Simulation summary

Pt (I4/mmm) was studied in DFT-r2SCAN, where its permittivity at 633 nm (ε1) equals -27 and its permittivity at 633 nm (ε2) equals 16. Within DFT-r2SCAN, monoclinic Mg₂ZrPd₈ (C2/m, monoclinic) is found to have a permittivity at 633 nm (ε1) of -0.89 and a permittivity at 633 nm (ε2) of 24. Within DFT-r2SCAN, rhombohedral Pd₂CuAu (R3m, rhombohedral) is found to have a permittivity at 633 nm (ε1) of -11 and a permittivity at 633 nm (ε2) of 19. tetragonal Ag₂ZnAl (P4/mmm, tetragonal) was studied in DFT-r2SCAN, where its permittivity at 633 nm (ε1) equals -9.2 and its permittivity at 633 nm (ε2) equals 26. Within DFT-r2SCAN, hexagonal SrCuSn (P-6m2, hexagonal) is found to have a permittivity at 633 nm (ε1) of -6.2 and a permittivity at 633 nm (ε2) of 18. Within DFT-r2SCAN, tetragonal Sc₅Ru₄Pd (P4/mmm, tetragonal) is found to have a permittivity at 633 nm (ε1) of 2.1 and a permittivity at 633 nm (ε2) of 11. Mg2Pt5Au (Pbam) was studied in DFT-r2SCAN, where its permittivity at 633 nm (ε1) equals -4.5 and its permittivity at 633 nm (ε2) equals 32. rhombohedral Ba₂Mg₁₇ (R-3m, rhombohedral) was studied in DFT-r2SCAN, where its permittivity at 633 nm (ε1) equals -22 and its permittivity at 633 nm (ε2) equals 17. tetragonal LaMg₂AuIn (I4mm, tetragonal) was studied in DFT-r2SCAN, where its permittivity at 633 nm (ε1) equals -8.3 and its permittivity at 633 nm (ε2) equals 15. tetragonal MnFe₂Ni (I4/mmm, tetragonal) was studied in DFT-r2SCAN, where its permittivity at 633 nm (ε1) equals 4.3 and its permittivity at 633 nm (ε2) equals 29. Within DFT-r2SCAN, orthorhombic MgCu₂Au (Pmmn, orthorhombic) is found to have a permittivity at 633 nm (ε1) of -16 and a permittivity at 633 nm (ε2) of 10. Within DFT-r2SCAN, tetragonal NiPdCu₂ (P4/mmm, tetragonal) is found to have a permittivity at 633 nm (ε1) of -12 and a permittivity at 633 nm (ε2) of 19.